Calculated properties

Within transition-state theory on HSE06-D3(BJ)//r2SCAN+rVV10 with a CCSD(T) cluster correction, the etch step (*CH2)2(*O)SiF + H2O(g) → (*CH2)2SiF(OH) + *OH (H2O breaking the Si-O back bond; CH2 in place of two of the site's O neighbours) on α-cristobalite SiO2(101) with 4.9 single silanols per nm² (1.63 nm² cell) (remark: r2SCAN+rVV10 missed its lab check on barriers) is found to have a log10 of the forward rate per vacant site (s⁻¹) from the gas at a reactant partial pressure of 1 Torr and 25 °C of -22.0, a log10 of the forward rate per vacant site (s⁻¹) from the gas at a reactant partial pressure of 1 Torr and 250 °C of -11.9, a log10 of the forward rate per vacant site (s⁻¹) from the gas at a reactant partial pressure of 1 Torr and 600 °C of -6.4, a log10(k/s⁻¹) for barrier crossing from the adsorbed state at 25 °C of -21.6, a log10(k/s⁻¹) for barrier crossing from the adsorbed state at 250 °C of -7.4 and a log10(k/s⁻¹) for barrier crossing from the adsorbed state at 600 °C of 0.1. Within transition-state theory on rev-vdW-DF2//r2SCAN+rVV10, the etch step (*Ge)SiI3 + HF(g) → *GeH + SiI3F(g) (HF breaking the last Si-Ge back bond) on Ge(111) with a single hydrogen atom chemisorbed on each first-layer germanium atom (1.25 nm² supercell) (remark: r2SCAN+rVV10 missed its lab check on barriers; a lower path may exist) is found to have a log10 of the forward rate per vacant site (s⁻¹) from the gas at a reactant partial pressure of 1 Torr and 25 °C of -22.2, a log10 of the forward rate per vacant site (s⁻¹) from the gas at a reactant partial pressure of 1 Torr and 250 °C of -11.4, a log10 of the forward rate per vacant site (s⁻¹) from the gas at a reactant partial pressure of 1 Torr and 600 °C of -5.6, a log10(k/s⁻¹) for barrier crossing from the adsorbed state at 25 °C of -16.6 and a log10(k/s⁻¹) for barrier crossing from the adsorbed state at 250 °C of -4.6. The reaction GeH4(g) → GeH3* + H* (dissociative adsorption) at two top atoms that face each other across a trough (bare Si and bare Si) on otherwise H-covered Si(110) (1.25 nm² cell) was studied in transition-state theory on HSE06-D3(BJ)//r2SCAN+rVV10 (remark: r2SCAN+rVV10 missed its lab check on barriers; a barrierless path may exist; the saddle may be that of another motion), where its log10 of the rate in s⁻¹ per unoccupied site for gas-phase reactant at 1 Torr crossing the barrier at 400 °C equals 3.7, its log10 of the rate in s⁻¹ per unoccupied site for gas-phase reactant at 1 Torr crossing the barrier at 600 °C equals 3.5, its log10 of the rate in s⁻¹ per unoccupied site for gas-phase reactant at 1 Torr crossing the barrier at 800 °C equals 3.5 and its log10 of the rate in s⁻¹ per unoccupied site for gas-phase reactant at 1 Torr crossing the barrier at 1000 °C equals 3.4.